Crystal & Space group & System & Functional & Result \\
\hline
Ga5Al3F22 & P1 & - & r2SCAN+rVV10 & bulk modulus 44 GPa \\
Cd2TaN3 & Cmc21 & - & r2SCAN meta-GGA & shear modulus 41 GPa; Young's modulus 110 GPa \\
K3Y2Zr4Co4Bi5Se2 & R3m & - & r2SCAN+rVV10, with faces that a learned potential relaxed and DFT didn't & formation energy of a 5 nm particle, from slabs that a learned potential relaxed and DFT didn't -0.602 eV per atom \\
Tm6AgTe2 & P-62m & face: (0 0 1) & a learned potential, on slabs that it relaxed and DFT didn't & mean surface energy of the equilibrium shape, from slabs that a learned potential relaxed and DFT didn't 1.01 J/m²; share of the equilibrium shape on its main form of face, from slabs that a learned potential relaxed and DFT didn't 43 %; flatness of the equilibrium shape, from slabs that a learned potential relaxed and DFT didn't 1; elongation of the equilibrium shape, from slabs that a learned potential relaxed and DFT didn't 1.16; sphericity of the equilibrium shape, from slabs that a learned potential relaxed and DFT didn't 0.95; share of the equilibrium shape on {001}, from slabs that a learned potential relaxed and DFT didn't 8 % \\
InGa3Sb3As & R3m & - & HSE06 hybrid DFT & computed least direct gap 0.61 eV; computed band gap with spin-orbit coupling 0.37 eV \\
Lu2P3N7 & P-421m & - & HSEsol & computed least direct gap 5.21 eV; computed band gap with spin-orbit coupling 4.50 eV; density 6.94 g/cm³; energy above competing phases -337 meV/atom \\
Li5Tl4Ag4Zn2In5S20 & I-4 & neutral Ag vacancy (VAg), Ag-rich & r2SCAN+rVV10 & defect formation energy 1.60 eV \\
Bi2GeTe5 & P-1 & - & r2SCAN+rVV10 & density 6.62 g/cm³; energy above competing phases 121 meV/atom; cohesive energy 2.79 eV/atom \\